{"compound": "TiO2(101) (anatase, clean surface)", "system": "ordered monolayer of the carboxylic acid C5H10O2 (R-COOH → RCOO* + H*, R = butyl, H* on a surface anion), 3.45 × 10¹⁴ molecules/cm², 2 per cell", "method": "BEEF-vdW on rev-vdW-DF2 geometries", "remark": "this kind of calculation missed its lab check; such changes were mostly too negative", "work function shift relative to the uncoated surface, from the vacuum potential step in the absence of band bending [eV]": -1.17}
{"compound": "clean Ru(0001) single-crystal surface", "system": "ordered monolayer of the sulfonic acid C12H26O3S (R-SO3H → RSO3* + ½ H2, R = dodecyl), 4.54 × 10¹⁴ molecules/cm², 2 per cell", "method": "rev-vdW-DF2", "remark": "this kind of calculation missed its lab check; such changes were mostly too negative", "Φ_coated − Φ_uncoated [eV]": -3.05}
{"compound": "bare monoclinic WO3(001)", "system": "ordered monolayer of the amine C4H11N (R-NH2 → RNH2*, R = butyl), 3.69 molecules per nm², 2 per cell", "method": "r2SCAN+rVV10 on rev-vdW-DF2 geometries", "remark": "this kind of calculation missed its lab check; such changes were mostly too negative", "work function shift relative to the uncoated surface, from the vacuum potential step in the absence of band bending [eV]": -2.15}
{"compound": "pristine α-Al2O3(0001)", "system": "ordered monolayer of the alcohol C10H5F17O (R-OH → RO* + H*, R = 1H,1H,2H,2H-perfluorodecyl, H* on a surface anion), 3.41 × 10¹⁴ molecules/cm², 2 per cell", "method": "rev-vdW-DF2", "remark": "this kind of calculation missed its lab check; such changes were mostly too negative", "work function shift relative to the uncoated surface, from the vacuum potential step in the absence of band bending [eV]": 1.02}
{"compound": "clean Ag(111) single-crystal surface", "system": "ordered monolayer of the phosphonic acid C8H19O3P (R-PO(OH)2 → RPO3H* + ½ H2, R = octyl), 3.47 × 10¹⁴ molecules/cm², 1 per cell", "method": "rev-vdW-DF2", "remark": "this kind of calculation missed its lab check; such changes were mostly too negative", "Φ_coated − Φ_uncoated [eV]": -0.61}
{"compound": "(0001)-oriented alpha-quartz SiO2 substrate with 9.7 geminal surface hydroxyls per nm²", "system": "ordered monolayer of the aminosilane C6H17NSi (O-H* + R-SiMe2(NMe2) → O-SiMe2R* + HNMe2, R = ethyl), 1.95 × 10¹⁴ molecules/cm², 2 per cell", "method": "BEEF-vdW on rev-vdW-DF2 geometries", "remark": "this kind of calculation missed its lab check; such changes were mostly too negative", "work function shift relative to the uncoated surface, from the vacuum potential step in the absence of band bending [eV]": -0.96}
{"compound": "Si(111) with a full monolayer of atomic H in atop positions", "system": "ordered monolayer of the alkene C14H25F3 (Si-H* + R-CH=CH2 → Si-CH2CH2R*, R = 12,12,12-trifluorododecyl), 3.13 × 10¹⁴ molecules/cm², 2 per cell", "method": "BEEF-vdW on rev-vdW-DF2 geometries", "remark": "this kind of calculation missed its lab check; such changes were mostly too negative", "work function shift relative to the uncoated surface, from the vacuum potential step in the absence of band bending [eV]": -0.10}
{"compound": "clean Co(0001) single-crystal surface", "system": "ordered monolayer of the phosphonic acid C12H27O3P (R-PO(OH)2 → RPO3H* + ½ H2, R = dodecyl), 3.17 × 10¹⁴ molecules/cm², 1 per cell", "method": "optB88-vdW on rev-vdW-DF2 geometries", "remark": "this kind of calculation missed its lab check; such changes were mostly too negative; noisy by about 0.05 eV", "Φ_coated − Φ_uncoated [eV]": -1.05}
{"compound": "clean Cu(111) single-crystal surface", "system": "ordered monolayer of the carboxylic acid C13H26O2 (R-COOH → RCOO* + ½ H2, R = dodecyl), 3.64 × 10¹⁴ molecules/cm², 1 per cell", "method": "rev-vdW-DF2", "remark": "this kind of calculation missed its lab check; such changes were mostly too negative", "Φ_coated − Φ_uncoated [eV]": -0.95}
{"compound": "clean Au(111) single-crystal surface", "system": "ordered monolayer of the thiol C12H10S (R-SH → RS* + ½ H2, R = biphenyl-4-yl), 3.43 × 10¹⁴ molecules/cm², 1 per cell", "method": "rev-vdW-DF2", "remark": "this kind of calculation missed its lab check; without the metal adatoms that real thiolates bind; such changes were mostly too negative; without the herringbone reconstruction", "Φ_coated − Φ_uncoated [eV]": -1.20}
{"compound": "bare TiN(100)", "system": "ordered monolayer of the carboxylic acid C3H6O2 (R-COOH → RCOO* + ½ H2, R = ethyl), 3.74 molecules per nm², 1 per cell", "method": "r2SCAN+rVV10 on rev-vdW-DF2 geometries", "remark": "this kind of calculation missed its lab check; such changes were mostly too negative", "Φ_coated − Φ_uncoated [eV]": 0.18}
{"compound": "bare Mo(110)", "system": "ordered monolayer of the alkyne C14H26 (R-C≡CH → RCC* + ½ H2, R = dodecyl), 4.09 molecules per nm², 2 per cell", "method": "r2SCAN+rVV10 on rev-vdW-DF2 geometries", "remark": "this kind of calculation missed its lab check; such changes were mostly too negative", "Φ_coated − Φ_uncoated [eV]": -0.88}
{"compound": "β-Si3N4(0001) with surface densities of 6.0 nm⁻² for OH and 6.0 nm⁻² for NH", "system": "ordered monolayer of the silanetriol C6H8O3Si (O-H* + R-Si(OH)3 → O-Si(OH)2R* + H2O, R = phenyl), 4 × 10¹⁴ molecules/cm², 2 per cell", "method": "rev-vdW-DF2", "remark": "this kind of calculation missed its lab check; such changes were mostly too negative; the silanes aren't cross-linked", "work function shift relative to the uncoated surface, from the vacuum potential step in the absence of band bending [eV]": -2.53}
{"compound": "bare monoclinic HfO2(001)", "system": "ordered monolayer of the phosphonic acid C8H19O3P (R-PO(OH)2 → RPO3H* + H*, R = octyl, H* on a surface anion), 3.79 molecules per nm², 1 per cell", "method": "rev-vdW-DF2", "remark": "this kind of calculation missed its lab check; such changes were mostly too negative", "work function shift relative to the uncoated surface, from the vacuum potential step in the absence of band bending [eV]": -1.53}
{"compound": "adsorbate-free Cu2O(111)", "system": "ordered monolayer of the carboxylic acid C19H38O2 (R-COOH → RCOO* + H*, R = octadecyl, H* on a surface anion), 4.84 × 10¹⁴ molecules/cm², 3 per cell", "method": "optB88-vdW on rev-vdW-DF2 geometries", "remark": "this kind of calculation missed its lab check; such changes were mostly too negative; a non-stoichiometric surface may be more stable; not every molecule is bonded to the surface; protons moved, so the layer isn't quite the equation's product; includes a rearrangement of the surface", "work function shift relative to the uncoated surface, from the vacuum potential step in the absence of band bending [eV]": -1.55}
{"compound": "bare wurtzite ZnO(10-10)", "system": "ordered monolayer of the phosphonic acid C7H9O3P (R-PO(OH)2 → RPO3H* + H*, R = benzyl, H* on a surface anion), 2.39 molecules per nm², 2 per cell", "method": "r2SCAN+rVV10 on rev-vdW-DF2 geometries", "remark": "this kind of calculation missed its lab check; such changes were mostly too negative; protons moved, so the layer isn't quite the equation's product", "work function shift relative to the uncoated surface, from the vacuum potential step in the absence of band bending [eV]": -0.56}
{"compound": "ZrO2(-111) (monoclinic, clean surface)", "system": "ordered monolayer of the carboxylic acid C13H26O2 (R-COOH → RCOO* + H*, R = dodecyl, H* on a surface anion), 2.25 × 10¹⁴ molecules/cm², 1 per cell", "method": "BEEF-vdW on rev-vdW-DF2 geometries", "remark": "this kind of calculation missed its lab check; such changes were mostly too negative", "work function shift relative to the uncoated surface, from the vacuum potential step in the absence of band bending [eV]": -0.63}
{"compound": "clean W(110) single-crystal surface", "system": "ordered monolayer of the phosphonic acid C2H7O3P (R-PO(OH)2 → RPO3H* + ½ H2, R = ethyl), 4.72 × 10¹⁴ molecules/cm², 1 per cell", "method": "BEEF-vdW on rev-vdW-DF2 geometries", "remark": "this kind of calculation missed its lab check; such changes were mostly too negative", "Φ_coated − Φ_uncoated [eV]": -3.01}
{"compound": "4H-SiC(0001), with one OH on each top Si atom", "system": "ordered monolayer of the aminosilane C22H49NSi (O-H* + R-SiMe2(NMe2) → O-SiMe2R* + HNMe2, R = octadecyl), 2.44 × 10¹⁴ molecules/cm², 1 per cell", "method": "r2SCAN+rVV10 on rev-vdW-DF2 geometries", "remark": "this kind of calculation missed its lab check; on the hexagonally stacked one of this polytype's two terraces; such changes were mostly too negative", "work function shift relative to the uncoated surface, from the vacuum potential step in the absence of band bending [eV]": -0.16}
{"compound": "bare rutile SnO2(110)", "system": "ordered monolayer of the thiol C12H26S (R-SH → RS* + H*, R = dodecyl, H* on a surface anion), 3.11 × 10¹⁴ molecules/cm², 2 per cell", "method": "optB88-vdW on rev-vdW-DF2 geometries", "remark": "this kind of calculation missed its lab check; sensitive to the slab's thickness; such changes were mostly too negative", "work function shift relative to the uncoated surface, from the vacuum potential step in the absence of band bending [eV]": -1.43}